DFT results

Compound & System & Method & Remark & Result \\
\hline
bare Cu(111) & ordered monolayer of the thiol C18H38S (R-SH → RS* + ½ H2, R = octadecyl), 5.21 molecules per nm², 2 per cell & r2SCAN+rVV10 on rev-vdW-DF2 geometries & this kind of calculation missed its lab check; without the metal adatoms that real thiolates bind; such changes were mostly too negative & work function difference (coated minus uncoated) -1.50 eV \\
(110) face of bare molybdenum & ordered monolayer of the sulfonic acid C12H26O3S (R-SO3H → RSO3* + ½ H2, R = dodecyl), coverage 3.58 molecules nm⁻², 1 per surface cell & rev-vdW-DF2 & this kind of calculation missed its lab check; such changes were mostly too negative & work function difference (coated minus uncoated) -2.72 eV \\
bare ($\bar{1}$11)-oriented monoclinic HfO$_{2}$ surface & ordered monolayer of the phosphonic acid C11H25O4P (R-PO(OH)2 → RPO3H* + H*, R = 11-hydroxyundecyl, H* on a surface anion), coverage 4.58 molecules nm⁻², 2 per surface cell & rev-vdW-DF2 & this kind of calculation missed its lab check; such changes were mostly too negative; a proton has passed between the heads, so the equation gives their average form & work function change upon coating (vacuum level shift, no band bending) -1.00 eV \\
(110) face of bare tungsten & ordered monolayer of the amine C6H7N (R-NH2 → RNH2*, R = phenyl), coverage 3.54 molecules nm⁻², 1 per surface cell & optB88-vdW on rev-vdW-DF2 geometries & this kind of calculation missed its lab check; such changes were mostly too negative; noisy by about 0.05 eV & work function difference (coated minus uncoated) -2.07 eV \\
α-Al$_{2}$O$_{3}$(0001) hydroxylated to 15.3 bridge-bonded OH per nm² & ordered monolayer of the aminosilane C16H21NSi (O-H* + R-SiMe2(NMe2) → O-SiMe2R* + HNMe2, R = biphenyl-4-yl), coverage 2.56 molecules nm⁻², 2 per surface cell & BEEF-vdW on rev-vdW-DF2 geometries & this kind of calculation missed its lab check; such changes were mostly too negative & work function change upon coating (vacuum level shift, no band bending) 0.39 eV \\